Hf-Ag compound Hf₂Ag in I4/mmm
functional: r²SCAN
unit-cell edge length a: 3.206 angstrom
c-axis lattice parameter: 11.940 angstrom